{"compound": "single W adatom on the Cu(100) surface alloy with 25 at.% Ag in the outermost layer", "method": "r2SCAN+rVV10", "remark": "the added element's arrangement is assumed", "nearest Cu neighbor distance in the transition-state geometry of the most favorable hop [Å]": 2.38, "height above the topmost atom of the clean surface at the saddle point of the lowest-barrier hop [Å]": 1.70, "net Bader charge at the saddle point of the lowest-energy hopping path [e]": 0.22, "unsigned Hirshfeld spin moment of the adatom in the transition state for the easiest hop [μ_B]": 4.10}